{"compound": "cubic silicon", "space_group": "Fd-3m", "system": "Au substituting for Si at the 90° Shockley partial, Burgers vector 1/6⟨112⟩, line along ⟨110⟩, glide plane (111), core structure: glide set, with the double-period reconstruction, one defect per 15.4 Å of line", "method": "r²SCAN", "remark": "this method missed its lab check", "binding energy to the dislocation (positive if they attract, charge +1) [eV]": 1.01, "binding energy to the dislocation (positive if they attract, charge 0) [eV]": 1.10, "binding energy to the dislocation (positive if they attract, charge -1) [eV]": 1.46}
{"compound": "cubic molybdenum", "space_group": "Im-3m", "system": "Mo-site Mg impurity at the screw dislocation (b = 1/2⟨111⟩), dislocation with b = 1/2⟨111⟩ lying along ⟨111⟩, defect–image distance 8.1 Å along the line", "method": "RPBE on PBEsol geometries", "remark": "the same calculation in r2SCAN missed its lab check in other metals", "binding energy to the dislocation (positive if they attract) [eV]": 0.39}
{"compound": "hexagonal gallium(III) nitride", "space_group": "P6_3mc", "system": "N-site H at an a+c mixed threading dislocation (TMD), b = (1/3)⟨11-23⟩, u = [0001], gliding on (1-100), lowest-energy core of those found, linear defect density 1/(10.4 Å)", "method": "HSE06 on r2SCAN geometries", "remark": "the same calculation in r2SCAN missed its lab check in Si; may not be converged with the cell's size", "binding energy to the dislocation (positive if they attract, charge +2) [eV]": 3.05, "binding energy to the dislocation (positive if they attract, charge 0) [eV]": 3.94}
{"compound": "cubic gallium(III) arsenide", "space_group": "F-43m", "system": "V_Ga defect at the 30° Shockley partial with As core, Burgers vector 1/6⟨112⟩, line along ⟨110⟩, glide plane (111), core structure: glide set, with its core atoms paired along the line, one defect per 16.0 Å of line", "method": "r²SCAN", "remark": "this method missed its lab check in Si; includes the potential of a charged line, which depends on the cell", "binding energy to the dislocation (positive if they attract, charge -2) [eV]": 1.16, "binding energy to the dislocation (positive if they attract, charge +1) [eV]": 1.24, "binding energy to the dislocation (positive if they attract, charge -1) [eV]": 1.18, "binding energy to the dislocation (positive if they attract, charge -3) [eV]": 1.07}